First-principles data

[hybrid DFT (HSE06)] AgCrTe2 (Cm) (remark: not the ground state): net magnetic moment = 0.00 μB per atom
[DFT-LDA] C3H9IPb (P21/m) (remark: doubtful: it includes the strain energy of another functional's geometry): formation energy = -0.14 eV per atom
[DFT (r2SCAN)] Cu4MgCd3Bi4 (P-43m): volume = 22.3 Å³ per atom
[PET-OMat-S (machine-learned potential)] Ni3AuIn2 (P6/mmm), -1.6% biaxial strain in the (0001) plane: volume = 16.8 Å³ per atom
[r²SCAN+D3(BJ)] C18H10Se4 (P-1), on the lattice of C18H10Te4: mean distance to the nearest neighbour = 1.258 Å, mean distance from the Se site to its first shell of neighbours = 1.860 Å
[HSEsol] TaAg (P4/nmm): density of states within about 0.2 eV of the Fermi level = 0.674 states/eV per atom, mean Fermi velocity = 4.916 10⁵ m/s
[CHGNet 0.3.0 (machine-learned potential)] YNi2TaO6 (R3): shear modulus (Hill average) = 46.52 GPa, Young's modulus (Hill average) = 124.3 GPa, elastic constant C11 = 203.7 GPa, elastic constant C12 = 112.6 GPa, elastic constant C13 = 90.39 GPa, elastic constant C33 = 157.0 GPa
[DFT (PBEsol)] PdNiInSb (P4mm): formation energy = -0.19 eV per atom